[r2SCAN] tetragonal Ca2FePdN in P4/mmm, No. 123: net magnetic moment = 0.00 μB/atom
[r2SCAN] orthorhombic TaNbNi4Ir2 in Amm2, No. 38: permittivity at 633 nm (ε1) = 13, permittivity at 633 nm (ε2) = 34
[r2SCAN] monoclinic PbP7 in P2_1/c, No. 14: distance to the next valence band = 0.00 eV
[r²SCAN+U] trigonal Pb3Mn5V2O16 in P-3m1, No. 164: mean electron effective mass = 1.40 m_e
[r²SCAN+U] orthorhombic VP4O12 in Pbcn, No. 60: energy above hull = 14 meV/atom, density = 2.61 g/cm³
[r2SCAN] monoclinic Pb2MgUO6 in P2_1/c, No. 14: hole mass (at 3° from the normal to the ab plane) = 1.1 m_e, hole mass (across that direction) = 0.67 m_e
[r²SCAN+rVV10] orthorhombic Ag3SnTe4 in Pmn2_1, No. 31, 119Sn Mössbauer spectrum: isomer shift against CaSnO3 or SnO2 (Sn) = 1.96 mm/s, quadrupole splitting (Sn) = -0.03 mm/s, field gradient Vzz (Sn) = 0.37 ×10²¹ V/m², field gradient's asymmetry (Sn) = 0.91
[r²SCAN+rVV10] orthorhombic RbZnCl3 in Cmc2_1, No. 36: volume = 27.4 Å³/atom
[r²SCAN+U+rVV10] trigonal RbPuVCl6 in P-31c, No. 163: electron mass (in the ab plane) = 47 m_e
[r2SCAN] Ti6PtGa5 in Immm: elastic constant (C44) = 102 GPa, elastic constant (C55) = 71.4 GPa, elastic constant (C66) = 111 GPa
[r²SCAN+rVV10] monoclinic PbCdSn2Br8 in P2/m, No. 10, 119Sn Mössbauer spectrum: isomer shift against CaSnO3 or SnO2 (Sn) = 4.23 mm/s, quadrupole splitting (Sn) = 0.15 mm/s, field gradient Vzz (Sn) = -1.70 ×10²¹ V/m², field gradient's asymmetry (Sn) = 0.71
[r2SCAN] tetragonal CaLa4Au5 in P4/mmm, No. 123: resistivity times mean free path along worst axis = 21.4 ×10⁻¹⁶ Ω m²
[r2SCAN] monoclinic NaAc2NbO6 in P2_1/c, No. 14: volume = 14.6 Å³/atom
[HSE06] triclinic C16H15FN4O in P-1, No. 2: calculated least direct gap = 3.53 eV, calculated band gap with spin-orbit coupling = 3.48 eV
[r2SCAN] orthorhombic ZrAgInGa in Pmmm, No. 47: states at the Fermi level per eV per atom of its element (Zr 4d) = 0.78, states at the Fermi level per eV per atom of its element (Ag 4d) = 0.057, states at the Fermi level per eV per atom of its element (In 5s) = 0.019, states at the Fermi level per eV per atom of its element (In 5p) = 0.18, states at the Fermi level per eV per atom of its element (Ga 4s) = 0.016, states at the Fermi level per eV per atom of its element (Ga 4p) = 0.13
[r²SCAN+rVV10] C7H14O2Cl2 in P1: bulk modulus = 15 GPa
[r2SCAN] tetragonal Ca4Au3Bi in I4/mmm, No. 139: states at Fermi level with spin-orbit coupling = 0.36 per eV per atom
[r²SCAN+rVV10] monoclinic C12H10N4O2 in P2_1/c, No. 14: field gradient Vzz (O) = -15.5 ×10²¹ V/m², field gradient's asymmetry (O) = 0.09, quadrupole coupling size (O) = 9.59 MHz, highest NQR line (O) = 2.87 MHz
[r2SCAN] Bi3Ru3O11 in Pn-3: electrons per atom (filled shells, Bi 6s) = 1.8, band centre from the Fermi level (filled shells, Bi 6s) = -9.59 eV, electrons per atom (filled shells, Bi 6p) = 1.3, band centre from the Fermi level (filled shells, Bi 6p) = -4.99 eV, electrons per atom (filled shells, Ru 4d) = 5.9, band centre from the Fermi level (filled shells, Ru 4d) = -4.01 eV
[r2SCAN] orthorhombic Gd2Ti3Ge4 in Pnma, No. 62: volume = 19.1 Å³/atom
[r2SCAN] Y4(Te4O10)(SO4)4 in P-1: calculated band gap = 4.22 eV
[r2SCAN] orthorhombic Pt2Cu3Ga8 in Cmmm, No. 65: states at the Fermi level per eV per atom of its element (Pt 5d) = 0.18, states at the Fermi level per eV per atom of its element (Cu 3d) = 0.099, states at the Fermi level per eV per atom of its element (Ga 4s) = 0.070, states at the Fermi level per eV per atom of its element (Ga 4p) = 0.29
[r2SCAN] tetragonal Y3Ru2Sn in P4/mmm, No. 123: colour CIELAB (L*) = 75, colour CIELAB (a*) = 4, colour CIELAB (b*) = 1, colour CIELAB (C*) = 4
[r2SCAN] CaLaCuSn in F-43m: wavelength (dip in reflectance) = 680 nm, reflectance (dip in reflectance) = 43 %
[r²SCAN+rVV10 shifted to the HSE06 gap] triclinic C11H11BF2O3S in P-1, No. 2: calculated onset above band gap = 0.10 eV, onset of direct absorption at 10 per μm = 3.11 eV, direct absorption at 589 nm = 0.00 per μm, efficiency of an ideal solar cell 0.5 μm thick by direct absorption = 3.2 %
[r2SCAN] monoclinic Mg3In2Ga4 in C2/c, No. 15: mean Bader basin volume (Mg) = 7.1 Å³, mean Bader basin volume (In) = 29.7 Å³, mean Bader basin volume (Ga) = 25.5 Å³
[r²SCAN+rVV10] monoclinic C8H2Cl2O4Zn in P2_1/c, No. 14: mean electron effective mass = 4.50 m_e
[r2SCAN] monoclinic CuCrZrS4 in Cm, No. 8: hole mass (at 15° from [10−1]) = 1.0 m_e, hole mass (at 22° from the normal to the bc plane) = 1.5 m_e, hole mass (along b) = 1.8 m_e
[r2SCAN] tetragonal Ta3Ru4Zn in P4/mmm, No. 123: plasma frequency = 3.39 eV, rms Fermi velocity = 3.63 ×10⁵ m/s, resistivity times mean free path = 17.8 ×10⁻¹⁶ Ω m², lowest plasma frequency = 3.21 eV, highest plasma frequency = 3.47 eV, resistivity times mean free path along best axis = 16.8 ×10⁻¹⁶ Ω m²
[r²SCAN+rVV10] monoclinic Y4SiI5 in C2/m, No. 12: resistivity times mean free path along worst axis = 251 ×10⁻¹⁶ Ω m²
[r2SCAN] hexagonal LuAuSi in P-6m2, No. 187: wavelength (dip in reflectance) = 700 nm, reflectance (dip in reflectance) = 53 %
[r2SCAN] trigonal Hf3CP2 in P-3m1, No. 164: interband ε2 (0.5 eV) = 64, interband ε2 (0.75 eV) = 36, interband ε2 (1 eV) = 23, interband ε2 (1.25 eV) = 14, interband ε2 (1.5 eV) = 9.1, interband ε2 (2 eV) = 7.8